β-phase Si3N4(0001) with surface group densities of 6.0 nm⁻² (NH2) and 6.0 nm⁻² (NH), reaction N-H* + Ti(NMe2)4 → N-Ti(NMe2)3* + HNMe2 (first ligand exchange), 1.50 nm² cell by RPBE//r²SCAN+rVV10 (remark: not checked against measurements; includes a rearrangement after desorption) -> desorption energy E_des (gaseous product) -1.54 eV
α-cristobalite SiO2(101) with 2.4 -OSi(CH3)3 nm⁻² and 2.4 OH nm⁻², etch step (*O)Si(CH3)3 + COF2(g) → (*O)SiF(CH3)2 + CH3(COF)(g) (COF2 replacing CH3), 1.63 nm² cell by ωB97M-V//r²SCAN+rVV10 with a CCSD(T) cluster correction (remark: not checked against measurements; a better way to the gas may need less) -> desorption energy of the product molecule 0.63 eV
hydroxylated wurtzite ZnO(0001), with 5.6 bridging OH per nm², etch step *Zn + *OH + HBr(g) → *Zn-Br + H2O(g) (HBr turning OH into H2O), 1.08 nm² cell by RPBE//r²SCAN+rVV10 (remark: not checked against measurements; a better way to the gas may need less; the polar slab has an unscreened field) -> desorption energy E_des of the volatile product 0.61 eV
(0001) surface of ruthenium carrying 1.0 Cl per nm² on the terrace, etch step *Ru + *Cl → RuCl(g) (the Ru is an adatom, and takes Cl from the terrace), 1.01 nm² cell by RPBE//r²SCAN+rVV10 (remark: not checked against measurements; a structure isn't fully relaxed; its electronic state is in doubt; the open-shell product is less sure) -> desorption energy of the product molecule 4.15 eV
amorphous Ta2O5 with 4.7×10¹⁴ OH/cm², reaction O-H* + AlMe2Cl → O-AlMeCl* + CH4 (first ligand exchange), 1.27 nm² cell by ωB97M-V//r²SCAN+rVV10 (remark: not checked against measurements; includes a rearrangement after desorption; one patch of a glass that a learned potential made) -> desorption energy E_des (gaseous product) -0.70 eV
α-Al2O3(0001), hydroxylated, 15.3 bridging OH groups/nm², reaction O-H* + (O)2MoCl3* → (O)3MoCl2* + HCl (later ligand exchange; following O-H* + MoCl5 → O-MoCl4* + HCl and then O-H* + O-MoCl4* → (O)2MoCl3* + HCl; the grafted Mo is bonded to two O and one OH of the surface), 1.37 nm² cell by HSE06-D3(BJ)//r²SCAN+rVV10 (remark: not checked against measurements) -> desorption energy E_des (gaseous product) 0.49 eV
hydrogen-covered AlN(000-1), reaction Mg(C5H5)2(g) + H* → MgC5H5* + C5H6(g) (exchange with a surface group; the molecule's C atom bonds to the surface group's H atom, and the rest of the molecule stays on the surface) at a surface N atom, H on three top atoms in four, 1.00 nm² cell by ωB97M-V//r²SCAN+rVV10 (remark: not checked against measurements; includes a rearrangement after desorption) -> desorption energy E_des (gaseous product) -0.32 eV
Cl-covered Si(001)-2×1, reaction SiH4(g) + Cl* → H* + SiH3Cl(g) (exchange with a surface group; the two bonds swap partners) at a surface Ge atom next to Ge, 2.36 nm² cell by rev-vdW-DF2//r²SCAN+rVV10 (remark: not checked against measurements; includes a rearrangement after desorption; other bonds change too) -> desorption energy E_des (gaseous product) -0.14 eV
hydroxylated monoclinic HfO2(-111), with 2.3 terminal OH and 2.3 bridging OH per nm², reaction O-H* + O-MoO2Cl* → (O)2MoO2* + HCl (later ligand exchange; following O-H* + MoO2Cl2 → O-MoO2Cl* + HCl; the grafted Mo is bonded to two O of the surface), 1.31 nm² cell by rev-vdW-DF2//r²SCAN+rVV10 (remark: not checked against measurements; includes a rearrangement after desorption) -> desorption energy E_des (gaseous product) -1.00 eV
mono-Cl-terminated Si(100)-(2×1) (one Cl bonded to each dimer atom), etch step (*Si)SiCl3 + Cl(g) → *Si• + SiCl4(g) (Cl• breaking the last Si-Si back bond; once the site has reacted with 2 Cl2; Ge in place of one of the site's Si neighbours), 1.18 nm² cell by r²SCAN+rVV10 (remark: not checked against measurements; includes the strain of a crowded layer) -> desorption energy of the product molecule 0.32 eV
(110) surface of tungsten carrying 3.5 I per nm² on the terrace, etch step *WI + *I → WI2(g) (the W is an adatom, and takes I from the terrace), 1.13 nm² cell by rev-vdW-DF2//r²SCAN+rVV10 (remark: not checked against measurements; the open-shell product is less sure) -> desorption energy of the product molecule 7.40 eV, product desorption energy from the most stable adsorption geometry found 7.59 eV
zinc-blende ZnS(110), with one H2S for each top Zn, a third of them split into SH and H, etch step *Zn + *SH + HBr(g) → *Zn-Br + H2S(g) (HBr turning SH into H2S), 1.22 nm² cell by HSE06-D3(BJ)//r²SCAN+rVV10 (remark: not checked against measurements; includes a rearrangement after desorption; the product is barely a minimum; the reference surface relaxed to a lower form) -> desorption energy of the product molecule -0.43 eV
NiAl(110), terrace coverage 1.1 F/nm², etch step *AlF2 + *F → AlF3(g) (the Al is an adatom, and takes F from the terrace), 0.92 nm² cell by RPBE//r²SCAN+rVV10 (remark: not checked against measurements) -> desorption energy of the product molecule 0.66 eV, product desorption energy from the most stable adsorption geometry found 1.15 eV
hydroxylated monoclinic ZrO2(001), with 7.5 bridging OH per nm², etch step *Zr + *OH + HF(g) → *Zr-F + H2O(g) (HF turning OH into H2O), 1.07 nm² cell by ωB97M-V//r²SCAN+rVV10 (remark: not checked against measurements; a better way to the gas may need less) -> desorption energy of the product molecule 0.52 eV
Ir(111), with a quarter layer of O in fcc hollows (2×2), etch step *Ir + *OH + HCl(g) → *Ir-Cl + H2O(g) (HCl turning OH into H2O; once the site has reacted with 1 HCl), 1.02 nm² cell by r²SCAN+rVV10 (remark: not checked against measurements; a better way to the gas may need less) -> desorption energy of the product molecule 1.12 eV
(110) surface of molybdenum carrying 0.9 F per nm² on the terrace, etch step *MoF2 + *F → MoF3(g) (the Mo is an adatom, and takes F from the terrace), 1.12 nm² cell by r²SCAN+rVV10 (remark: not checked against measurements; a structure isn't fully relaxed; the open-shell product is less sure) -> desorption energy of the product molecule 3.96 eV